Computed values

Within PBEsol, a single Cu adatom on the Ru(0001) surface whose outermost layer is one-quarter Mg (remark: the added element's arrangement is assumed) is found to have an adatom–Ru bond length (shortest) at the most stable site of 2.50 Å, an adatom height at the lowest-energy site, relative to the outermost atom of the clean surface of 1.32 Å, a Bader charge in the ground-state adsorption site of -0.12 e and a Hirshfeld spin moment (absolute value) of the adsorbed atom at its global-minimum adsorption site of 0.00 Bohr magnetons.